Formula; Symmetry; Theory; ⟨dNN⟩ (Si site, 8-fold coordination) [angstrom]
Pd2AlSi; P2_1/c; DFT-r2SCAN; 2.546